First-principles data

Calculations on an adatom of hafnium on the C49 HfSi2(021) surface whose outermost layer is silicon (ideal bulk-truncated surface) with DFT (r2SCAN) (remark: not checked against measurements; uses lower magnetic states in which it wasn't relaxed; another, rearranged cut of this plane is lower; this ideal face wouldn't be stable in equilibrium) yield an E_f^eff at 300 °C (relative to stoichiometric bulk) of 2.06 eV.
Calculations on an O atom (neighbours Ga at 1.84 Å (which has 5 O), Ga at 1.86 Å (4 O), Ga at 1.88 Å (5 O); 2.57 Å from the defect) at interstitial H (charge -1; as H on metal; nearest metals Ga at 1.6 Å, Ga at 2.8 Å, Ga at 2.9 Å, Ga at 3.0 Å and Ga at 3.2 Å) in amorphous Ga2O3 (a-Ga2O3) with r2SCAN ΔSCF (remark: not checked against measurements; a learned potential made the glass; usually not the lowest form at this charge; without the cell's charged background, about 0.2 eV higher per unit of positive charge) yield an O 1s XPS binding energy shift vs. the mean over O atoms in the defect-free film of -0.33 eV.
With r2SCAN+rVV10, we obtain for Pca21-phase HfO2 in which Si fills adjacent cation planes normal to a in turn, on 12.5% of the cation sites (cell and ions relaxed to zero stress, Hf28Si4O64 cell, single-domain state, 1 along the long axis, 3 along P measured from the fluorite phase) (remark: not checked against measurements) an elastic tensor component C44 of 95 GPa, an elastic tensor component C55 of 78 GPa and an elastic tensor component C66 of 122 GPa.
Calculations on the reaction CHNH* → CNH* + H* on Mo/N-terminated β-Mo2N(001) with harmonic transition-state theory on r2SCAN+rVV10//rev-vdW-DF2 (remark: the same calculation in rev-vdW-DF2 missed its lab check on barriers; the program warned about an electronic state) yield a log10 of the reverse rate constant in s⁻¹ at 300 °C, per site at unit coverages of 8.3.
Calculations on the Al-vacancy pair (Al_Si–V_N) in beta-silicon nitride (charge +1, spin 1/2, on the N site with 3 Si at a mean 1.73 Å, about Cs symmetry, nucleus: Si with 3 N at 1.69 Å, with the most spin, mean of 2 alike) with hybrid DFT (HSE06) (remark: this charge is never the stable one; the isotropic part lacks core polarization) yield a weakest principal silicon-29 hyperfine coupling of -125 MHz, an intermediate-magnitude principal value of the ²⁹Si hyperfine tensor of -125 MHz and a ²⁹Si principal hyperfine coupling constant of largest magnitude of -183 MHz.
Calculations on Pt_2/c-TaN(100) (clean surface, distorted cubic substrate) (most stable cluster geometry obtained, surface reaction not included) with RPBE (remark: the same calculation in r2SCAN+rVV10 missed its lab check; rests on an intact structure that is metastable against reacting with the surface; a soft, vacancy-free slab, unlike the real crystal) yield a per-atom dissociation energy of the supported cluster into isolated adatoms of 0.15 eV, a detachment energy of one atom to an isolated adatom of 0.31 eV, a formation energy per metal atom (reference: bulk metal) of 0.47 eV and a binding energy per atom relative to free atoms (positive = bound) of 4.36 eV.
With DFT (r2SCAN), we obtain for an O atom (bonded to 2 In and 2 Zn; 2.95 Å from the defect) at interstitial H (charge -1; as a hydroxyl; nearest metals Ga at 2.3 Å, Ga at 2.4 Å, Zn at 2.6 Å, Zn at 2.6 Å and Zn at 2.6 Å) in amorphous In-Ga-Zn oxide (In:Ga:Zn = 2:1:1) (remark: not checked against measurements; a learned potential made the glass; it may ionize in a larger cell; metals trap two of the electrons, and in HSE06 such forms are almost never as stable as charge +1; without the cell's charged background, about 0.2 eV higher per unit of positive charge; with the core hole its sign may differ) an O 1s binding energy shift without final-state effects, relative to the O average in the defect-free film of -0.28 eV and an initial-state oxygen 1s core-electron binding energy minus that of the same atom without the defect of -0.30 eV.
Calculations on an In atom (bonded to 5 O; to 6 O without the defect; 2.59 Å from the defect) at an O vacancy (charge +2; the missing O was bonded to 4 In; nearest metals In at 1.9 Å, In at 2.3 Å, In at 2.6 Å, In at 2.8 Å and In at 3.0 Å) in amorphous In2O3 (a-In2O3) with DFT (r2SCAN) (remark: such values missed their lab check, which had only other elements; a learned potential made the glass) yield a ¹¹⁵In C_Q of -159 MHz and a quadrupole asymmetry parameter η of 0.72.
Calculations on O-adsorbed RuAl(110) (θ = 4.0 O/nm², initially adsorbate-free surface) (1.00 nm² slab cell) with r2SCAN+rVV10 (remark: r2SCAN+rVV10's magnetism here may be an artefact; this coverage is unstable against its neighbours, or a lower structure was missed) yield an avg. Bader partial charge prior to modification, surface Ru binding 1 added O of -1.83 e, a mean QTAIM (Bader) atomic charge of surface Ru in the modified surface, 1 added O attached of -1.44 e, a starting mean length of the surviving Ru–Al back bonds at surface Ru to which 1 added O will be bonded of 2.577 angstrom and a ⟨d(Ru–Al)⟩ of the intact back bonds after modification for surface Ru bonded to 1 of the added O atoms of 2.585 angstrom.
With DFT (r2SCAN), we obtain for As on the O site in α-quartz silicon dioxide [P3_221, No. 154] (q = +1) (remark: such values missed their lab check; the ground state's spin is unsure) an initial-state O 1s BE shift vs. pristine bulk (one atom, 2.6 Å from defect center) of 1.79 eV, an initial-state O 1s core-level binding-energy shift relative to the perfect crystal (single atom 2.9 Å from the defect center, lower value of the 2 inequivalent sites at that distance) of 0.98 eV, an initial-state O 1s core-level binding energy shift relative to the pristine crystal for an atom 2.9 Å from the defect center (higher value of 2 inequivalent site types at that distance) of 1.24 eV, an O 1s EB(defective) − EB(pristine), initial state only, single atom, 3rd highest value of 3 kinds of site at 3.0 Å from the defect centre of 0.83 eV, an initial-state ΔEB(O 1s) w.r.t. perfect crystal (one atom at r = 3.0 Å from defect center, 2nd highest value of 3 site types at this r) of 0.94 eV and an initial-state O 1s ΔBE referenced to the defect-free host (1 atom, distance to defect center 3.0 Å, algebraic maximum over 3 nonequivalent sites at that distance) of 1.08 eV.
Calculations on the ring-opening reaction between aqueous OH⁻ and the strained-SiO2 model compound Si(OH)2O(SiH2O) via Si–O scission at Si(OH)2-O (extra explicit waters: 3, etchant: 1 M, mechanism: associative) with ωB97M-V/SMD//B3LYP-D4 (remark: this method missed its lab check; the change with temperature is unreliable) yield a Δ‡G at 80 °C (greatest increase from the reactants or any preceding local minimum) of 42.3 kJ/mol and a log10 of the Eyring rate constant per bond (s⁻¹) at 80 °C and 1 M etchant of 6.6.
With B3LYP-D4/C-PCM with no outer waters, we obtain for [MoO3(C6H4NO2)(OH)]²⁻ dissolved in water (distorted octahedral, singlet, ligand bound by 1 carboxyl O and 1 ring N; ligand, in any protonation state: picolinate) a Mo–O(carboxyl) bond length of 2.278 angstrom, a bond distance from Mo to the endocyclic N atom of the ligand of 2.414 angstrom, a shortest bond length from Mo to oxo of 1.747 Å, a longest bond length from Mo to oxo of 1.766 Å and a Mo–OOH distance of 2.079 angstrom.
Calculations on the neutral Si vacancy in iridium monosilicide (IrSi) [Pnma, No. 62] (referenced to elemental Si) with r2SCAN+rVV10 on rescaled r2SCAN geometries (remark: not checked against measurements) yield a defect formation enthalpy ΔHf of 3.64 eV.
Calculations on Ca-alloyed BaTiO3 perovskite with 6 Ca on the Ba sublattice per 8 formula units (single quasirandom supercell, fully relaxed at zero pressure, P42mc phase, pseudocubic lattice parameters a ≤ b ≤ c) with r2SCAN+rVV10 (remark: not checked against measurements; the perovskite cell's tilts and polarity may come from its cation order; the cell is polar, so this may be a frozen ferroelectric's response; includes local shifts around the defects) yield a polarization estimated from nominal ionic charges of 29.6 μC cm⁻².
Calculations on an O atom (bonded to 3 In and 1 Zn at 2.08 to 2.19 Å) in amorphous indium gallium zinc oxide with an atomic ratio of In:Ga:Zn = 2:3:1 (sample 1, generated by quenching, no defect introduced) with HSE06 on r2SCAN geometries (remark: such values missed their lab check; a learned potential made the glass) yield a ¹⁷O quadrupolar coupling constant C_Q of 3.38 MHz.
With RPBE ΔSCF on r2SCAN+rVV10 geometries, we obtain for a surface Co atom (bonded to 9 Co, and to C of the adsorbate; 0.1 Å above the adsorbate-free surface's top heavy atom; one of 6 alike) beside reacted InMe3 (split into CH3In (on Co) and 2 × CH3 (on Co)) on clean Co(0001) (adsorption density 1.19 nm⁻²) (remark: its lab check passed, but had no case like this; other products may be lower; about the mean of a spin-split line) a ΔBE(Co 2p3/2) vs. the substrate peak of -0.12 eV.
Calculations on germanium-doped tetragonal-phase ZrO2 (P42/nmc), doping level 9.38% of cation sites (cell and ions relaxed to zero stress, single Zr29Ge3O64 SQS cell) with DFT (LDA) (remark: the same calculation in r2SCAN+rVV10 missed its lab check; the polar phase is strongly distorted) yield an energy relative to the polar orthorhombic Pca2_1 phase of -51.7 meV per formula unit.
With DFT (LDA), we obtain for wurtzite AlN co-doped with Mg (25% of cation sites) and Sn (25% of cation sites) (cell and ions relaxed to zero stress, single Al24Mg12Sn12N48 SQS cell) (remark: the same calculation in r2SCAN+rVV10 missed its lab check) an ε∞ perpendicular to c of 5.40 and an out-of-plane optical dielectric constant (parallel to c) of 5.69.
Calculations on the reaction TiI* → Ti* + I* on Si/Ti-terminated C54-TiSi2(131) (axes a < b < c) with optB88-vdW//rev-vdW-DF2 (remark: this method puts whole depositions too far uphill) yield a reaction energy for separately adsorbed reactants and products of 0.67 eV.
Calculations on S-covered Cu(110) at a coverage of 16.7 S atoms/nm², starting from the clean surface (0.72 nm² slab cell) with r2SCAN+rVV10 (remark: a rebuilt layer, which a real surface needn't reach; from a provisional projection) yield a pre-modification mean ICOHP of the Cu-Cu back bonds that survive, at surface Cu that becomes bonded to 1 added S of -0.84 eV and a ⟨ICOHP⟩ of intact Cu–Cu backbonds, after modification, surface Cu with 1 added S of -0.82 eV.
Calculations on the gas-phase dissociative electron attachment e⁻ + SiH3Ph → SiH3 + Ph⁻ with CCSD(T)//ωB97X-D3(BJ) (remark: not checked against measurements) yield a thermodynamic energy threshold E_thr at 0 K of 3.04 eV.
With LC-ωPBE-D3(BJ)/SMD//B3LYP-D4, we obtain for oxidative attack by aqueous H2O2 on the Ge–H bond of the Ge model cluster Ge(GeH3)2F-H (with 3 extra explicit solvent waters and 1 molar etchant, an alternative (concerted oxidation) to the lowest-lying pathway found) (remark: this method missed its lab check; ωB97M-V's barriers for Ge and SiGe are far above those from measured etch rates) a Δ‡G at 25 °C (greatest increase from the reactants or any preceding local minimum) of 189.2 kJ/mol.
With LAK on r2SCAN geometries, we obtain for an H atom (neighbours Zn at 1.71 Å (which has 4 O), In at 2.21 Å (5 O); nearest O at 2.57 and 2.63 Å) with the most spin in its sphere at interstitial H (charge 0; as H on metal; nearest metals Zn at 1.7 Å, In at 2.2 Å, Ga at 2.7 Å, Ga at 3.1 Å and Ga at 3.2 Å) in amorphous InGaZnO4 (a-InGaZnO4) (remark: a learned potential made the glass; the structure isn't a minimum in HSE06; this form is never the stable one in HSE06) a ¹H isotropic hyperfine coupling constant of 674 MHz, a ¹H hyperfine coupling tensor principal component (smallest in magnitude) of 671 MHz, a principal hyperfine parameter Aii of ¹H (second largest in magnitude) of 672 MHz and a largest-magnitude principal value of the ¹H hyperfine tensor of 678 MHz.
Calculations on F–H bond cleavage in adsorbed HF, leaving F* and H*, on TiN(100) with mixed N/Ti termination with harmonic transition-state theory on RPBE//rev-vdW-DF2 (remark: no saddle, as the path falls straight to the products; a reactant or product has no intact minimum) yield a log10 of the reverse rate constant in s⁻¹ at 300 °C, per site at unit coverages of 4.3.
Calculations on an O atom (bonded to 4 In; 3.73 Å from the defect) at an O vacancy (charge +2; the missing O was bonded to 3 In; nearest metals In at 2.3 Å, In at 2.3 Å, In at 2.5 Å, In at 3.1 Å and In at 3.2 Å) in amorphous indium gallium zinc oxide with an atomic ratio of In:Ga:Zn = 10:1:1 with DFT (r2SCAN) (remark: such values missed their lab check; a learned potential made the glass) yield a ¹⁷O quadrupolar coupling constant C_Q of -2.53 MHz and a quadrupole asymmetry parameter η of 0.52.
With PBEsol on r2SCAN geometries, we obtain for Al substituting for Zn at the (111) coherent twin boundary in zinc(II) selenide (ZnSe) [F-43m, No. 216] (rotational twin, charge state +1) (remark: not checked against measurements) a dopant segregation energy at the site closest to the fault plane, taken from the side of the polar fault with the lower dopant energy, negative values meaning segregation is favored of 0.005 eV and a dopant segregation energy at the most favorable site near the fault, taken from the side of the polar fault with the lower dopant energy, negative values meaning segregation is favored of -0.011 eV.
With ωB97X-D3(BJ), we obtain for an intermediate in the gas-phase exchange of ligands between BF3 and AlCl3 to give BClF2 and AlCl2F (in the singlet state, with the new bonds and those yet to be cleaved) an entropy difference ΔS vs. free reactants (298 K, 1 bar) of -154.3 J/(mol K) and an overall charge on the first reactant's atoms by Hirshfeld (stockholder) partitioning of -0.08 e.
With CCSD(T)//ωB97X-D3(BJ), we obtain for the reaction NiBr(NH2)(g) + e⁻ → NiBr(g) + NH2⁺(g) + 2e⁻ (remark: not checked against measurements) a thermodynamic energy threshold E_thr at 0 K of 14.25 eV.
Calculations on Al vacancy in Cu2Al3 [P-3m1] (site of multiplicity 2 and symmetry 3m.) with r2SCAN + dilute-defect thermodynamics (remark: this method missed its lab check on diffusion in compounds) yield an apparent activation energy of defect formation at 300 °C in the perfectly stoichiometric compound of 0.75 eV, an effective formation energy at 300 °C with 0.2 at.% excess Al of 0.85 eV and an effective formation energy at 300 °C with 0.2 at.% excess Cu of 0.69 eV.
With ωB97M-V//ωB97X-D3(BJ), we obtain for the gas-phase dissociation GaHMeCl → GaMeCl + H (remark: not checked against measurements) a bond dissociation energy at 0 K of 3.31 eV.
Calculations on diffusion of interstitial Na in cubic scandium(III) oxide [Ia-3, No. 206] (path: the lowest for long-range travel, charge +1) with DFT (r2SCAN) (remark: a rival form or path lies close; not checked against measurements) yield a migration energy Em at ΔV/V0 = -1.5% (hydrostatic) of 1.664 eV, a migration energy Em at ΔV/V0 = +1.5% (hydrostatic) of 1.486 eV, an activation energy for migration in the most favorable orientation, (001) biaxial strain of -2% of 1.576 eV, an activation energy for migration in the most favorable orientation, (001) biaxial strain of +2% of 1.265 eV, a migration energy at -1% strain under uniaxial stress along [110], most favorable orientation of 1.534 eV and a migration energy at +1% strain under uniaxial stress along [110], most favorable orientation of 1.472 eV.
Calculations on the reaction Hf(NCO)3(g) + e⁻ → Hf(NCO)2(g) + NCO⁺(g) + 2e⁻ with PBE0-D3(BJ)//ωB97X-D3(BJ) (remark: not checked against measurements) yield a thermodynamic energy threshold E_thr at 0 K of 17.11 eV.